Computed values

According to OFR2, Pb on the Mg site (Pb_{Mg}) in Mg3Y3Au2Al [P31m, no. 157] (1/9 substitution) has a N(E) within ~0.4 eV of EF of 0.514 states/eV per atom. At the r²SCAN+SOC level, a neutral missing Ru atom (v_{Ru}) in Nb3Ru [P4/mmm, no. 123] (periodic cell with 32 atoms) shows a N(E) within ~0.4 eV of EF of 0.674 states/eV per atom. According to rVV10, Pd5Au3 [Cmmm, no. 65] has a N(E) within ~0.4 eV of EF of 1.197 states/eV per atom. At the MS-PBEl level, Cd substituting for Ir (12-fold site) in Ir3Si [I4/mcm] (16.7% Cd) shows a N(E) within ~0.4 eV of EF of 0.475 states/eV per atom. According to TASK, a neutral Pd-on-Si antisite (Pd_{Si}) (next to 4 Ni, 4 Pd and 1 Pt) in PtPdNi2Si2 [P4mm, no. 99] (periodic cell with 24 atoms) has a N(E) within ~0.4 eV of EF of 0.446 states/eV per atom. At the PBEsol level, Cu on the Pd site (Cu_{Pd}) (14-fold site) in Pd5AuIn3 [P6_3/mcm, no. 193] (1/20 substitution) shows a N(E) within ~0.4 eV of EF of 0.359 states/eV per atom. According to r²SCAN-L, rock-salt hafnium(IV) carbide [Fm-3m, no. 225] has a N(E) within ~0.4 eV of EF of 0.129 states/eV per atom. According to WC, a neutral H interstitial in Mg8Rh2Au [P-1] (33-atom cell) has a N(E) within ~0.4 eV of EF of 0.338 states/eV per atom. According to HSE06, Ca on the Ta site (Ca_{Ta}) in TaMoN [P4/nmm, no. 129] (1/8 substitution) has a N(E) within ~0.4 eV of EF of 0.184 states/eV per atom. At the LDA level, a neutral missing Sc atom (v_{Sc}) (5-fold site) in Sc2S [P4/nmm, no. 129] (periodic cell with 24 atoms) shows a N(E) within ~0.4 eV of EF of 0.870 states/eV per atom. At the HSE06 level, C on the N site (C_{N}) (site 2 of 7) in HfZr4Ti2N7 [R3m, no. 160] (x_C = 14.3%) shows a N(E) within ~0.4 eV of EF of 0.284 states/eV per atom. According to PBEsol, a neutral missing Ta atom (v_{Ta}) (site 1 of 3) in Ta5NbRu6 [C2/m, no. 12] (periodic cell with 24 atoms) has a N(E) within ~0.4 eV of EF of 0.771 states/eV per atom. At the r2SCAN level, Fe on the Ni site (Fe_{Ni}) in ZrNi2Si2 [I4/mmm, no. 139] (1/10 substitution) shows a N(E) within ~0.4 eV of EF of 0.565 states/eV per atom. According to HISS, a neutral Rh-on-Al antisite (Rh_{Al}) in Mg2Rh2Al [P4/mbm, no. 127] (periodic cell with 40 atoms) has a N(E) within ~0.4 eV of EF of 0.164 states/eV per atom. At the r2SCAN level, a neutral Ti-on-In antisite (Ti_{In}) in Ti2WIn [P4/mmm, no. 123] (periodic cell with 32 atoms) shows a N(E) within ~0.4 eV of EF of 0.743 states/eV per atom. According to MS0, a neutral Sb-on-As antisite in Y6As2SbBi3 [P-1] (36-atom cell) has a N(E) within ~0.4 eV of EF of 0.155 states/eV per atom. According to HSE06, Cd substituting for Bi in Y2Ge2Bi [P4/mbm] (1 in 6) has a N(E) within ~0.4 eV of EF of 0.393 states/eV per atom. According to MS0, HfMoN [P4/nmm, no. 129] has a N(E) within ~0.4 eV of EF of 0.384 states/eV per atom. According to HSE06, ScV2Ga4 [I4/mmm, no. 139] has a N(E) within ~0.4 eV of EF of 0.359 states/eV per atom. At the PBEsol level, Pt on the Cu site (Pt_{Cu}) (site 1 of 2) in MnAu3Cu4 [Pmma, no. 51] (1/16 substitution) shows a N(E) within ~0.4 eV of EF of 0.392 states/eV per atom, a spin polarisation near the Fermi level of -23.33 %, a total spin moment per cell of 16.09 Bohr magnetons and a maximum local spin moment of 3.800 Bohr magnetons. According to r²SCAN+SOC, a neutral missing Al atom (v_{Al}) in AlNbCN [P3m1, no. 156] (periodic cell with 36 atoms) has a N(E) within ~0.4 eV of EF of 0.319 states/eV per atom. At the r2SCAN level, Cu on the Co site (Cu_{Co}) in Ir4CoAl5 [P4/mmm, no. 123] (1/4 substitution) shows a N(E) within ~0.4 eV of EF of 0.190 states/eV per atom, a spin polarisation near the Fermi level of 13.31 %, a total spin moment per cell of 3.26 Bohr magnetons and a maximum local spin moment of 1.129 Bohr magnetons. According to r²SCAN+D3(BJ)+SOC, a neutral Sc-on-Ir antisite (Sc_{Ir}) (site 1 of 3) in Sc6Ir5Pt [Cmmm, no. 65] (periodic cell with 36 atoms) has a N(E) within ~0.4 eV of EF of 0.431 states/eV per atom. At the PBEsol level, Ba2MgGa2As4 [C2/m, no. 12] shows a N(E) within ~0.4 eV of EF of 0.190 states/eV per atom.